Relaxed structures from a DFT study of these cases:
- a regular As-As bond with added S near the interface of Al2O3 on As-terminated In0.5Ga0.5As(001)
- a regular As-As bond near the interface of Al2O3 on As-terminated In0.5Ga0.5As(001)

They can include metastable forms and reference structures, such as a clean host or a free molecule. Learned potentials proposed many of the starting structures, and made any amorphous part.

A periodic cell (Al58As56Ga24H4In24O81S), relaxed in r2SCAN:
248
Lattice="11.849 0 0 0 11.7451 0 -0.5169 -0.4714 31.2563" pbc="T T T"
As 0.928 0.738 0.235
As 7.967 2.101 0.237
As 4.158 4.726 0.212
As 8.125 7.744 0.268
As 10.66 4.845 0.405
H 5.265 5.751 0.408
As 0.683 6.51 0.5
As 3.483 9.364 0.645
As 9.611 9.706 0.638
In 11.817 2.768 1.562
In 5.81 8.731 1.552
Ga 2.662 11.48 1.601
Ga 8.539 0.019 1.732
In 5.741 2.948 1.668
Ga 2.638 5.728 1.902
Ga 9.019 5.945 1.862
In 11.705 8.619 1.875
As 4.125 1.315 2.996
As 10.098 1.395 3.102
As 7.402 4.42 3.103
As 4.203 7.201 3.178
As 7.273 10.184 3.202
As 1.438 4.121 3.292
As 1.407 10.14 3.292
As 10.156 7.293 3.507
In 5.672 -0.07 4.622
Ga 8.704 2.838 4.561
Ga 2.872 2.727 4.659
In 5.736 5.722 4.677
Ga 2.82 8.65 4.657
In 11.601 11.624 4.652
In 11.739 5.65 4.764
Ga 8.672 8.757 4.752
As 1.445 1.293 6.104
As 7.34 1.369 6.061
As 4.194 4.204 6.146
As 10.041 4.231 6.14
As 1.475 7.193 6.149
As 7.316 7.222 6.142
As 4.134 10.166 6.118
As 10.061 10.181 6.187
Ga 8.686 -0.087 7.569
In 5.79 2.778 7.63
In 11.698 2.775 7.561
Ga 2.821 5.707 7.566
Ga 8.7 5.747 7.587
In 5.73 8.703 7.586
In 11.686 8.658 7.598
Ga 2.776 11.593 7.61
As 10.085 1.326 9.025
As 1.433 4.272 9.017
As 4.17 7.175 9.023
As 7.333 10.178 9.026
As 4.163 1.314 9.08
As 7.358 4.285 9.087
As 10.068 7.199 9.069
As 1.429 10.123 9.086
In 11.655 -0.14 10.52
Ga 2.802 2.837 10.487
Ga 8.758 2.796 10.489
In 11.665 5.689 10.513
In 5.735 5.751 10.547
Ga 2.814 8.61 10.491
Ga 8.67 8.7 10.491
In 5.775 -0.142 10.557
As 1.403 1.404 11.918
As 1.455 7.132 11.95
As 7.402 1.362 11.976
As 10.102 4.196 12.002
As 4.15 4.27 12.026
As 7.329 7.228 11.995
As 4.212 10.041 11.953
As 10.02 10.16 11.967
Ga 2.81 -0.137 13.2
In 11.621 8.586 13.288
Ga 8.683 5.682 13.375
Ga 8.73 -0.073 13.494
In 5.849 2.854 13.451
Ga 2.76 5.702 13.519
In -0.139 2.785 13.551
In 5.776 8.652 13.581
As 1.271 10.287 14.543
As 4.207 1.238 14.679
As 10.105 7.074 14.764
As 7.328 4.383 14.985
As 4.081 7.181 15.014
As 7.464 10.161 14.972
As 10.118 1.359 15.092
As 1.431 4.222 15.102
Ga 2.563 8.861 15.981
In 5.817 -0.045 16.304
Ga 2.947 2.581 16.285
Ga 8.942 8.604 16.294
In -0.185 11.406 16.437
Ga 8.745 2.972 16.458
In 11.53 5.689 16.481
In 5.688 5.776 16.633
As 0.749 7.928 17.409
As 3.682 10.542 17.423
As 1.994 0.636 17.703
As 4.585 3.586 17.739
As 7.52 7.267 17.671
H 8.488 0.394 17.785
As 7.382 1.433 17.815
As 10.707 9.437 17.894
As 10.04 4.415 18.245
H 1.306 7.791 18.807
S 4.021 9.336 19.209
Al 3.029 3.988 19.445
O 9.585 -0.297 19.774
O 1.405 4.662 19.756
Al 8.527 5.806 19.799
O 0.052 1.878 19.929
Al -0.127 3.678 19.857
O 6.75 5.885 19.946
Al 6.852 7.863 19.924
Al 1.658 1.009 20.119
O 6.903 9.622 20.131
O 4.454 0.388 20.316
Al 7.445 1.736 20.287
Al 10.415 1.002 20.493
O 9.151 2.292 20.521
O 2.758 2.482 20.523
O 8.708 7.495 20.518
Al 8.265 10.66 20.546
O 3.789 5.162 20.618
Al 5.457 10.729 20.552
O 6.065 2.801 20.737
Al 4.477 1.977 20.812
O 7.054 0.152 20.952
Al 5.4 5.803 21.011
Al 2.09 5.835 21.067
O 5.414 7.563 21.188
O 1.202 -0.153 21.302
O 8.728 4.968 21.507
O 2.587 7.489 21.471
O 11.167 3.815 21.577
O 0.339 6.384 21.617
Al 9.813 8.245 21.71
O -0.328 8.901 21.879
O 9.086 9.87 21.915
Al 9.331 3.352 21.968
Al 4.06 8.392 22.037
O 4.715 10.081 22.099
O 10.544 0.71 22.276
Al 1.045 7.84 22.426
Al 0.658 10.394 22.392
O 4.364 2.692 22.521
Al 6.166 3.344 22.482
O 1.944 4.768 22.535
O 6.223 5.14 22.489
O 7.785 2.549 22.613
Al 0.14 4.982 22.634
Al 2.712 3.263 22.898
Al 7.959 5.9 22.859
O 9.313 7.144 23.044
O 1.94 9.388 23.049
Al 9.742 10.838 23.231
Al 11.409 1.848 23.338
O 1.253 2.406 23.357
O 10.089 3 23.647
Al 4.813 11.009 23.617
O 4.072 7.739 23.747
O 5.902 0.781 23.768
O 11.416 10.72 23.845
O 8.493 0.025 24.03
Al 7.498 1.487 24.008
O 1.195 7.313 24.132
O 3.55 0.543 24.163
O 6.116 3.176 24.326
O 8.326 4.852 24.339
O 11.433 5.158 24.331
O 7.083 7.032 24.267
O 6.144 10.037 24.411
Al 4.654 1.958 24.476
Al 2.577 8.577 24.59
O 9.054 9.422 24.56
O 3.225 3.325 24.676
Al 8.794 7.695 24.661
Al 5.38 7.212 24.791
Al 9.942 4.285 24.887
O 3.765 9.986 24.886
O -0.076 1.407 25.039
Al 7.732 10.454 24.994
Al 6.678 4.7 25.061
Al 1.491 2.378 25.264
O 5.092 5.509 25.284
Al 0.795 6.08 25.348
Al -0.143 -0.292 25.419
Al 3.024 -0.286 25.7
O 7.916 1.687 25.799
Al 3.607 4.645 25.852
O 2.456 5.905 25.967
O 9.553 6.957 26.007
Al 5.324 9.869 26.021
O 1.354 10.753 25.957
O 2.453 1.31 26.32
O 4.949 2 26.291
O 0.964 3.687 26.273
O 5.332 8.11 26.331
O 2.23 8.444 26.348
O 9.866 3.462 26.443
O 10.307 0.022 26.502
Al 9.547 1.668 26.594
O 7.121 10.273 26.631
Al 6.578 2.379 26.741
O 6.837 4.143 26.719
O 0.288 6.705 26.941
O 4.425 11.139 26.906
Al 10.581 7.555 27.27
O 11.149 9.25 27.289
Al 1.139 9.561 27.364
O 3.504 3.867 27.482
Al 2.143 6.988 27.497
Al 3.509 2.048 27.562
Al 1.112 3.668 28.009
Al 10.626 10.822 28.016
Al 5.215 7.633 28.059
Al 9.7 3.719 28.291
Al 6.77 4.868 28.326
O 3.844 6.538 28.259
Al 7.695 10.033 28.293
O 9.396 1.94 28.367
O 6.915 2.051 28.41
O 6.602 6.601 28.434
O 8.416 8.481 28.402
O 0.468 11.134 28.394
O 1.857 2.142 28.649
O 11.354 4.117 28.696
O 1.691 5.306 28.725
O 1.777 8.453 28.686
Al 4.761 11.241 28.669
O 8.473 4.92 28.759
O 4.714 9.171 28.797
O 9.056 11.127 28.752
O 4.466 1.357 28.927
O 10.342 6.772 28.867
Al 3.631 4.907 28.996
O 6.553 11.196 29.039
Al 8.444 6.868 29.108
Al 8.013 0.832 29.201
O 5.443 4.12 29.208
O 2.983 11.052 29.202
Al 1.555 0.467 29.365
Al -0.081 5.748 29.352
Al 3.07 9.287 29.595
Al 5.695 2.381 29.691
H 9.521 9.422 30.465

A periodic cell (Al58As56Ga24H4In24O81S, charge -1, net moment 1 μB), relaxed in r2SCAN:
248
Lattice="11.849 0 0 0 11.7451 0 -0.5169 -0.4714 31.2563" pbc="T T T"
As 4.064 4.762 0.158
As 0.967 0.681 0.267
As 8.169 7.673 0.292
As 8.424 1.851 0.39
As 10.654 4.752 0.421
H 5.265 5.659 0.398
As 0.656 6.442 0.509
As 3.548 9.356 0.634
As 9.698 9.596 0.656
In 5.962 2.75 1.312
In 5.871 8.695 1.547
In 11.808 2.684 1.596
Ga 2.75 11.473 1.619
Ga 8.741 11.63 1.803
Ga 2.647 5.727 1.883
Ga 9.037 5.848 1.892
In 11.772 8.552 1.895
As 4.264 1.328 2.912
As 7.403 4.275 3.015
As 10.218 1.297 3.241
As 4.25 7.168 3.17
As 7.349 10.12 3.224
As 1.481 4.082 3.272
As 1.479 10.092 3.293
As 10.196 7.226 3.511
Ga 2.969 2.697 4.592
Ga 8.746 2.783 4.551
In 5.798 5.633 4.601
In 5.725 11.649 4.577
Ga 2.886 8.612 4.659
In 11.728 11.547 4.742
In -0.061 5.592 4.762
Ga 8.718 8.687 4.762
As 1.563 1.274 6.112
As 7.381 1.319 6.063
As 4.248 4.172 6.127
As 10.076 4.188 6.141
As 7.35 7.141 6.123
As 1.521 7.152 6.144
As 4.199 10.143 6.11
As 10.108 10.114 6.208
In -0.097 2.728 7.532
In 5.832 2.74 7.614
Ga 2.869 5.668 7.551
Ga 8.743 5.705 7.584
In -0.114 8.602 7.608
In 5.78 8.649 7.554
Ga 2.855 11.566 7.618
Ga 8.731 11.612 7.562
As 10.131 1.292 9.016
As 1.473 4.234 9.008
As 4.209 7.145 9.016
As 7.369 10.13 9.018
As 4.218 1.291 9.1
As 7.394 4.248 9.086
As 10.103 7.158 9.082
As 1.477 10.094 9.08
Ga 2.837 2.81 10.487
Ga 8.798 2.763 10.478
In -0.144 5.646 10.507
In 5.77 5.719 10.537
Ga 2.853 8.582 10.484
Ga 8.706 8.668 10.489
In -0.154 11.571 10.509
In 5.823 11.564 10.552
As 1.43 1.379 11.919
As 1.485 7.106 11.946
As 7.438 1.335 11.975
As 10.131 4.169 12.003
As 4.177 4.253 12.03
As 7.356 7.202 11.995
As 4.243 10.019 11.954
As 10.05 10.139 11.967
Ga 2.837 -0.16 13.198
In -0.202 8.559 13.279
In 5.877 2.83 13.441
Ga 8.71 5.66 13.371
Ga 8.761 -0.093 13.494
Ga 2.784 5.686 13.519
In -0.116 2.759 13.55
In 5.802 8.629 13.577
As 1.29 10.266 14.539
As 4.225 1.226 14.679
As 10.124 7.059 14.765
As 7.346 4.368 14.982
As 4.1 7.17 15.018
As 7.485 10.146 14.972
As 10.134 1.347 15.101
As 1.444 4.207 15.104
Ga 2.579 8.848 15.985
In 5.831 -0.06 16.3
Ga 2.961 2.572 16.282
Ga 8.959 8.591 16.294
In -0.168 11.39 16.428
Ga 8.756 2.965 16.463
In 11.541 5.675 16.486
In 5.707 5.765 16.629
As 0.762 7.915 17.414
As 3.688 10.541 17.424
As 1.997 0.631 17.698
As 4.583 3.592 17.744
As 7.522 7.274 17.676
H 8.488 0.396 17.802
As 7.381 1.432 17.816
As 10.722 9.429 17.894
As 10.026 4.428 18.255
H 1.318 7.781 18.814
S 4.018 9.345 19.217
Al 3.013 4.005 19.436
O 9.576 -0.281 19.782
O 1.389 4.677 19.752
Al 8.513 5.827 19.819
O 0.031 1.893 19.924
Al -0.143 3.692 19.861
O 6.735 5.904 19.949
Al 6.837 7.881 19.926
Al 1.636 1.021 20.111
O 6.892 9.641 20.131
O 4.443 0.403 20.323
Al 7.422 1.75 20.287
Al 10.394 1.025 20.502
O 9.122 2.312 20.531
O 2.741 2.489 20.484
O 8.69 7.521 20.529
O 3.769 5.184 20.606
Al 5.446 10.747 20.561
Al 8.252 10.68 20.552
O 6.047 2.813 20.739
Al 4.453 1.996 20.811
O 7.039 0.168 20.956
Al 5.38 5.823 21.009
Al 2.073 5.856 21.059
O 5.396 7.583 21.185
O 1.174 -0.133 21.301
O 8.704 4.996 21.533
O 2.57 7.512 21.461
O 11.147 3.829 21.581
O 0.32 6.406 21.598
Al 9.791 8.271 21.724
O -0.35 8.923 21.872
O 9.065 9.9 21.929
Al 9.296 3.371 21.982
Al 4.043 8.41 22.038
O 4.699 10.1 22.105
O 10.522 0.745 22.283
Al 1.026 7.864 22.41
Al 0.625 10.418 22.397
O 4.332 2.728 22.507
Al 6.136 3.365 22.483
O 1.923 4.801 22.534
O 6.19 5.159 22.486
O 7.757 2.575 22.636
Al 0.114 5.012 22.626
Al 2.699 3.308 22.926
Al 7.919 5.933 22.888
O 1.915 9.412 23.042
O 9.303 7.169 23.056
Al 11.386 1.888 23.337
Al 9.7 10.873 23.255
O 1.232 2.453 23.357
Al 4.784 11.034 23.623
O 10.058 3.032 23.656
O 4.051 7.751 23.744
O 5.865 0.806 23.776
O 11.382 10.74 23.847
O 8.465 0.086 24.059
Al 7.442 1.538 24.056
O 1.175 7.331 24.108
O 3.52 0.572 24.169
O 7.062 7.107 24.214
O 6.088 3.179 24.325
O 11.394 5.191 24.317
O 8.279 4.883 24.376
O 6.119 10.08 24.42
Al 4.629 1.977 24.515
Al 2.551 8.594 24.585
O 9.021 9.478 24.562
O 3.219 3.358 24.689
Al 8.76 7.749 24.655
Al 5.371 7.224 24.779
Al 9.912 4.312 24.898
O 3.734 10.007 24.879
O -0.09 1.426 25.023
Al 7.699 10.506 25.017
Al 6.657 4.651 25.124
Al 1.454 2.407 25.262
O 5.101 5.52 25.307
Al 0.772 6.101 25.325
Al -0.175 -0.263 25.421
Al 2.991 -0.263 25.701
O 7.827 1.677 25.88
Al 3.587 4.682 25.87
O 2.434 5.941 25.939
O 9.491 7.006 26.012
Al 5.294 9.889 26.023
O 1.323 10.786 25.958
O 0.918 3.73 26.247
O 2.42 1.342 26.31
O 4.92 2.041 26.331
O 5.312 8.127 26.311
O 2.192 8.478 26.338
O 9.819 3.473 26.444
O 10.275 0.06 26.5
Al 9.481 1.685 26.623
O 7.082 10.29 26.646
O 6.813 4.112 26.776
Al 6.528 2.354 26.904
O 0.249 6.748 26.889
O 4.397 11.171 26.892
Al 10.553 7.581 27.258
O 11.113 9.28 27.277
Al 1.104 9.595 27.365
O 3.412 3.906 27.492
Al 2.094 7.019 27.484
Al 3.438 2.088 27.572
Al 1.08 3.717 27.987
Al 5.187 7.657 28.04
Al 10.584 10.846 28.013
O 3.799 6.584 28.218
Al 9.661 3.74 28.311
Al 7.65 10.065 28.314
O 9.329 1.971 28.377
Al 6.731 4.895 28.359
O 6.571 6.629 28.424
O 8.367 8.513 28.436
O 0.424 11.164 28.389
O 6.845 2.111 28.608
O 1.788 2.168 28.634
O 11.32 4.147 28.681
O 1.626 5.382 28.685
O 1.737 8.483 28.68
O 9.018 11.148 28.739
Al 4.719 11.278 28.662
O 8.441 4.951 28.773
O 4.688 9.2 28.763
O 4.393 1.385 28.909
O 10.32 6.8 28.855
Al 3.571 4.983 29.009
Al 8.418 6.893 29.117
O 6.505 11.236 29.051
O 5.35 4.198 29.178
O 2.942 11.063 29.18
Al 7.99 0.843 29.294
Al 1.516 0.485 29.372
Al -0.121 5.768 29.37
Al 3.05 9.3 29.583
Al 5.498 2.479 29.788
H 9.565 9.379 30.481

A periodic cell (Al58As56Ga24H4In24O81S, charge -1, net moment 1 μB), relaxed in r2SCAN:
248
Lattice="11.849 0 0 0 11.7451 0 -0.5169 -0.4714 31.2563" pbc="T T T"
As 4.052 4.766 0.163
As 0.954 0.678 0.257
As 8.16 7.675 0.286
As 8.413 1.854 0.394
As 10.639 4.745 0.417
H 5.254 5.661 0.411
As 0.638 6.439 0.506
As 3.528 9.347 0.633
As 9.686 9.597 0.657
In 5.932 2.751 1.322
In 5.852 8.693 1.548
In 11.796 2.679 1.594
Ga 2.729 11.466 1.618
Ga 8.726 11.631 1.805
Ga 2.629 5.727 1.883
Ga 9.021 5.845 1.886
In 11.753 8.546 1.898
As 4.24 1.322 2.915
As 7.386 4.274 3.015
As 10.204 1.296 3.241
As 4.231 7.165 3.171
As 7.331 10.121 3.219
As 1.464 4.081 3.27
As 1.46 10.088 3.295
As 10.174 7.221 3.511
Ga 2.947 2.696 4.595
Ga 8.729 2.781 4.551
In 5.777 5.63 4.603
In 5.706 11.646 4.578
Ga 2.867 8.609 4.662
In 11.708 11.543 4.745
In 11.769 5.589 4.761
Ga 8.696 8.687 4.761
As 1.54 1.274 6.113
As 7.36 1.319 6.062
As 4.225 4.172 6.129
As 10.055 4.188 6.139
As 1.499 7.15 6.145
As 7.319 7.149 6.121
As 4.181 10.14 6.11
As 10.084 10.114 6.208
In -0.122 2.728 7.535
In 5.809 2.738 7.613
Ga 2.844 5.667 7.556
Ga 8.714 5.71 7.573
In 5.751 8.648 7.57
In 11.711 8.6 7.608
Ga 2.837 11.565 7.612
Ga 8.706 11.612 7.566
As 10.104 1.294 9.02
As 1.446 4.234 9.012
As 4.176 7.143 9.031
As 7.341 10.136 9.028
As 4.195 1.289 9.097
As 7.367 4.258 9.075
As 10.068 7.159 9.071
As 1.46 10.093 9.07
Ga 2.813 2.804 10.486
Ga 8.768 2.779 10.469
In 11.662 5.647 10.496
In 5.746 5.716 10.544
Ga 2.813 8.582 10.497
Ga 8.68 8.668 10.491
In -0.165 11.569 10.497
In 5.794 11.572 10.566
As 1.405 1.378 11.92
As 1.406 7.12 11.946
As 10.038 10.146 11.948
As 7.4 1.376 11.971
As 4.143 4.249 12.029
As 10.102 4.17 12.008
As 7.325 7.207 12.001
As 4.214 10.017 11.96
Ga 2.807 -0.161 13.202
In 11.578 8.564 13.326
Ga 8.747 -0.063 13.443
Ga 8.679 5.662 13.37
In 5.83 2.839 13.477
Ga 2.728 5.694 13.48
In -0.14 2.758 13.552
In 5.775 8.637 13.601
As 1.266 10.258 14.554
As 4.219 1.183 14.698
As 10.045 7.051 14.82
As 7.536 10.16 14.904
As 7.323 4.392 15.012
As 4.041 7.136 14.973
As 10.115 1.348 15.103
As 1.436 4.192 15.095
Ga 2.574 8.834 15.985
In 5.847 -0.166 16.29
Ga 2.948 2.541 16.279
Ga 8.844 8.525 16.4
In -0.208 11.369 16.438
Ga 8.714 2.949 16.454
In 11.557 5.685 16.464
In 5.676 5.796 16.638
As 0.744 7.917 17.42
As 6.689 8.054 17.433
As 3.677 10.521 17.446
As 1.975 0.616 17.693
As 4.585 3.576 17.723
H 8.488 0.391 17.795
As 7.36 1.405 17.803
As 10.687 9.403 17.918
As 9.989 4.501 18.258
H 1.292 7.747 18.819
S 3.911 9.401 19.296
Al 3.022 3.999 19.411
O 1.405 4.685 19.745
O 9.586 -0.252 19.772
O 6.856 5.919 19.831
Al 6.891 7.884 19.848
O 0.024 1.937 19.896
Al -0.15 3.737 19.864
Al 8.613 5.752 19.976
Al 1.624 1.044 20.095
O 6.921 9.639 20.172
O 4.482 0.413 20.349
Al 7.431 1.755 20.259
O 8.777 7.511 20.402
Al 10.402 1.054 20.493
O 9.122 2.34 20.531
O 2.751 2.493 20.475
Al 8.27 10.703 20.549
O 3.817 5.184 20.558
Al 5.461 10.74 20.569
O 6.071 2.834 20.731
Al 4.469 2.014 20.796
Al 5.465 5.791 20.9
O 7.064 0.185 20.962
Al 2.12 5.856 21.048
O 5.464 7.542 21.133
O 1.147 -0.097 21.295
O 2.619 7.505 21.467
O 11.161 3.838 21.593
O 8.744 4.986 21.612
O 0.358 6.407 21.589
Al 9.821 8.28 21.667
O -0.323 8.919 21.845
O 9.099 9.903 21.905
Al 9.319 3.339 22.021
Al 4.126 8.365 22.017
O 4.739 10.07 22.112
O 10.516 0.783 22.276
O 6.23 5.16 22.421
Al 1.063 7.872 22.392
Al 0.635 10.424 22.379
O 4.352 2.734 22.498
Al 6.15 3.366 22.483
O 1.964 4.803 22.52
Al 0.154 5.017 22.626
O 7.772 2.581 22.66
Al 2.722 3.305 22.924
Al 7.907 5.932 22.934
O 9.272 7.199 23.003
O 1.916 9.425 23.042
Al 9.706 10.875 23.245
Al 11.408 1.889 23.343
O 1.247 2.468 23.359
Al 4.8 11.027 23.619
O 10.082 3.033 23.684
O 4.086 7.747 23.737
O 5.878 0.805 23.787
O 11.388 10.752 23.826
O 8.478 0.091 24.056
Al 7.453 1.537 24.065
O 1.207 7.328 24.09
O 3.534 0.569 24.165
O 7.075 7.108 24.222
O 6.091 3.191 24.326
O 11.416 5.2 24.313
O 8.288 4.884 24.407
O 6.139 10.079 24.423
Al 4.643 1.972 24.521
O 9.037 9.491 24.549
Al 8.778 7.767 24.629
Al 2.573 8.599 24.568
O 3.238 3.352 24.691
Al 5.386 7.22 24.793
Al 9.936 4.322 24.915
O 3.754 10.005 24.875
O -0.06 1.417 25.02
Al 7.715 10.515 25.019
Al 6.671 4.633 25.16
Al 1.475 2.402 25.265
O 5.122 5.516 25.318
Al 0.792 6.116 25.315
Al -0.163 -0.271 25.411
Al 3.005 -0.268 25.698
O 7.838 1.676 25.887
Al 3.602 4.675 25.874
O 2.449 5.934 25.935
O 1.335 10.779 25.946
O 9.525 7.014 25.972
Al 5.311 9.888 26.023
O 2.439 1.335 26.312
O 4.935 2.033 26.335
O 0.931 3.719 26.251
O 5.328 8.128 26.319
O 2.21 8.472 26.325
O 10.289 0.063 26.494
O 9.832 3.476 26.458
Al 9.493 1.687 26.629
O 7.1 10.294 26.646
O 6.82 4.093 26.804
Al 6.539 2.335 26.923
O 0.264 6.752 26.879
O 4.408 11.161 26.895
Al 10.565 7.581 27.243
O 11.124 9.281 27.264
Al 1.118 9.59 27.352
O 3.429 3.9 27.496
Al 2.109 7.016 27.479
Al 3.451 2.081 27.579
Al 1.091 3.711 27.99
Al 5.198 7.653 28.048
Al 10.6 10.845 28.007
O 3.811 6.577 28.218
Al 9.672 3.734 28.33
Al 7.667 10.058 28.313
O 9.342 1.965 28.384
Al 6.738 4.885 28.382
O 6.579 6.62 28.429
O 8.379 8.502 28.418
O 0.441 11.16 28.379
O 6.858 2.097 28.624
O 1.803 2.164 28.637
O 11.334 4.142 28.689
O 1.635 5.382 28.68
O 1.748 8.479 28.668
O 9.035 11.141 28.739
Al 4.73 11.265 28.666
O 8.451 4.949 28.782
O 10.33 6.795 28.838
O 4.694 9.195 28.772
O 4.409 1.375 28.911
Al 3.581 4.978 29.014
Al 8.429 6.889 29.118
O 6.519 11.222 29.053
O 5.359 4.186 29.199
O 2.952 11.06 29.184
Al 8.006 0.832 29.305
Al 1.526 0.48 29.372
Al -0.109 5.769 29.365
Al 3.052 9.297 29.585
Al 5.51 2.462 29.804
H 9.558 9.382 30.483

A periodic cell (Al58As56Ga24H4In24O81S, charge -2), relaxed in r2SCAN:
248
Lattice="11.849 0 0 0 11.7451 0 -0.5169 -0.4714 31.2563" pbc="T T T"
As 0.902 0.747 0.239
As 7.989 2.13 0.168
As 4.19 4.747 0.204
As 10.657 4.862 0.338
As 0.682 6.527 0.321
As 8.122 7.8 0.252
H 5.285 5.786 0.393
As 9.634 9.739 0.62
As 3.466 9.395 0.697
In 11.803 2.808 1.536
In 5.763 2.973 1.623
In 5.8 8.759 1.571
Ga 2.643 11.522 1.62
Ga 8.547 0.056 1.692
Ga 2.6 5.781 1.808
Ga 9.044 5.962 1.823
In 11.76 8.596 1.788
As 4.129 1.362 2.973
As 10.089 1.433 3.078
As 7.408 4.452 3.069
As 1.435 4.177 3.243
As 4.18 7.213 3.152
As 7.278 10.234 3.178
As 1.377 10.155 3.275
As 10.171 7.338 3.453
Ga 8.7 2.877 4.543
In 5.664 -0.03 4.605
Ga 2.865 2.786 4.623
In 5.73 5.746 4.646
Ga 2.811 8.682 4.635
In 11.584 11.657 4.631
In 11.732 5.691 4.733
Ga 8.681 8.792 4.716
As 7.328 1.414 6.04
As 1.433 1.345 6.06
As 4.183 4.246 6.124
As 10.037 4.275 6.114
As 1.461 7.234 6.126
As 7.31 7.265 6.099
As 4.121 10.208 6.094
As 10.046 10.22 6.166
In 11.693 2.819 7.546
Ga 2.758 -0.093 7.584
Ga 8.67 -0.045 7.554
In 5.776 2.821 7.618
Ga 2.812 5.758 7.551
Ga 8.69 5.794 7.564
In 5.728 8.747 7.561
In 11.677 8.705 7.587
As 10.071 1.371 8.999
As 1.42 4.328 8.995
As 4.158 7.234 8.997
As 10.051 7.249 9.045
As 7.319 10.224 9.008
As 4.14 1.367 9.058
As 7.342 4.34 9.058
As 1.407 10.192 9.059
In 5.748 -0.095 10.54
In 11.627 -0.089 10.529
Ga 8.74 2.845 10.468
Ga 2.787 2.901 10.485
In 11.655 5.75 10.504
In 5.719 5.806 10.534
Ga 2.805 8.69 10.469
Ga 8.658 8.748 10.491
As 7.368 1.419 11.939
As 1.382 1.465 11.899
As 1.439 7.224 11.91
As 4.191 10.108 11.943
As 4.137 4.341 12.013
As 10.084 4.252 11.967
As 7.308 7.279 11.98
As 9.992 10.208 11.972
Ga 2.797 -0.052 13.216
In -0.22 8.663 13.316
Ga 8.667 5.726 13.365
Ga 8.659 -0.026 13.49
In -0.159 2.853 13.539
In 5.829 2.902 13.453
Ga 2.757 5.826 13.495
In 5.756 8.706 13.582
As 1.299 10.342 14.556
As 4.182 1.329 14.682
As 10.08 7.131 14.738
As 10.064 1.409 15.018
As 1.401 4.368 15.019
As 7.325 4.42 14.975
As 4.057 7.283 15.032
As 7.371 10.245 14.995
Ga 2.672 9.075 16.109
Ga 2.886 2.76 16.22
Ga 8.905 8.679 16.253
In -0.209 -0.227 16.376
In 5.532 -0.153 16.402
Ga 8.726 2.972 16.463
In 11.507 5.769 16.485
In 5.698 5.857 16.609
As 0.747 8.011 17.363
As 1.885 0.905 17.548
H 8.412 0.32 17.683
As 7.317 1.375 17.735
As 4.584 3.668 17.689
As 7.561 7.298 17.683
As 10.692 9.524 17.802
As 3.471 10.669 17.803
As 10.054 4.408 18.205
H 1.19 7.843 18.8
S 4.303 8.733 19.419
Al 3.092 3.948 19.483
Al 8.592 5.94 19.719
O 1.457 4.62 19.816
Al 6.35 7.864 19.758
O 9.626 11.38 19.81
O 0.029 1.892 19.93
Al -0.113 3.692 19.851
Al 1.619 1.006 20.007
O 6.779 6.021 20.042
Al 7.446 1.608 20.19
O 6.982 9.451 20.247
O 4.523 0.227 20.331
Al 10.406 1.008 20.421
O 9.334 7.369 20.367
O 9.118 2.243 20.484
O 2.82 2.395 20.518
Al 8.327 10.515 20.545
Al 5.508 10.556 20.608
O 3.842 5.081 20.712
O 6.089 2.644 20.777
O 7.125 0.032 20.927
Al 4.502 1.812 20.854
Al 5.449 5.737 21.148
Al 2.119 5.762 21.146
O 1.184 -0.193 21.195
O 8.748 4.86 21.405
O 11.2 3.752 21.596
O 2.579 7.395 21.59
O 5.506 7.403 21.616
O 0.354 6.316 21.731
Al 9.918 8.167 21.746
O -0.251 8.86 21.899
Al 9.347 3.278 21.953
O 9.169 9.813 21.965
Al 4.068 8.329 22.051
O 10.531 0.791 22.236
O 4.728 10.03 22.166
Al 0.73 10.349 22.33
Al 6.221 3.176 22.528
O 6.303 4.969 22.536
Al 1.058 7.786 22.502
O 4.393 2.568 22.561
O 1.965 4.679 22.594
O 7.856 2.435 22.681
Al 0.162 4.897 22.699
Al 8.012 5.733 22.734
Al 2.747 3.172 22.898
O 9.127 7.11 23.036
Al 9.844 11.024 23.017
O 1.978 9.379 23.07
Al 11.441 1.878 23.33
O 1.3 2.299 23.346
O 10.145 3.021 23.669
Al 4.843 10.953 23.657
O 5.951 0.722 23.799
O 3.982 7.717 23.843
O 11.43 10.739 23.758
Al 7.581 1.333 24.026
O 8.561 -0.15 24.054
O 3.588 0.495 24.204
O 8.366 4.798 24.264
O 1.094 7.393 24.253
O 6.121 3.153 24.383
O -0.37 5.133 24.398
O 6.161 9.955 24.435
Al 4.687 1.917 24.498
O 6.972 6.755 24.59
Al 2.556 8.591 24.635
O 3.204 3.235 24.695
Al 8.707 7.421 24.759
Al 9.945 4.316 24.926
Al 5.25 7.149 24.892
O 9.002 9.101 24.892
O 3.781 9.957 24.942
O -0.071 1.371 25.025
Al 6.64 4.825 24.965
Al 7.786 10.26 25.004
Al 1.522 2.299 25.275
O 4.939 5.435 25.292
Al -0.138 -0.341 25.365
Al 0.694 6.158 25.458
Al 3.038 -0.334 25.734
O 7.989 1.648 25.767
Al 3.492 4.583 25.857
O 1.344 10.686 25.936
O 2.353 5.864 26.03
O 9.671 6.659 26
Al 5.342 9.845 26.05
O 4.977 1.944 26.307
O 1 3.568 26.322
O 2.461 1.236 26.366
O 5.281 8.096 26.406
O 2.225 8.399 26.401
O 10.355 -0.003 26.496
O 9.876 3.445 26.459
Al 9.606 1.653 26.578
Al 6.621 2.436 26.608
O 6.856 4.207 26.641
O 7.101 10.269 26.644
O 4.424 11.087 26.961
O 0.242 6.663 27.182
Al 10.362 7.609 27.33
O 11.152 9.219 27.306
Al 1.136 9.513 27.389
O 3.516 3.803 27.487
Al 3.559 1.988 27.566
Al 2.191 6.96 27.553
Al 1.145 3.592 28.047
Al 10.671 10.814 28
Al 5.213 7.623 28.118
O 8.548 8.399 28.208
Al 7.758 9.978 28.245
O 6.962 2.031 28.292
Al 9.716 3.697 28.298
Al 6.78 4.87 28.261
O 3.87 6.503 28.291
O 9.451 1.898 28.365
O 0.514 11.085 28.41
O 6.622 6.608 28.466
O 1.901 2.088 28.7
O -0.472 4.124 28.66
O 1.762 5.234 28.723
O 1.807 8.432 28.736
O 9.094 11.079 28.729
Al 4.805 11.203 28.707
O 8.462 4.882 28.756
O 4.523 1.32 28.941
O 10.267 6.755 28.91
O 4.734 9.146 28.889
Al 3.657 4.851 28.985
Al -0.031 5.837 29.043
O 6.613 11.134 29.046
Al 8.038 0.805 29.13
Al 8.433 6.829 29.13
O 5.478 4.098 29.165
O 3.022 11.042 29.265
Al 1.584 0.43 29.394
Al 5.781 2.363 29.603
Al 3.079 9.282 29.651
H 9.513 9.467 30.439
